DFT results

Pb2ZrSnO6 in Cm, monoclinic; SevenNet-l3i5 (machine-learned potential); lowest optical phonon at the zone centre (negative if imaginary): 32.29 cm⁻¹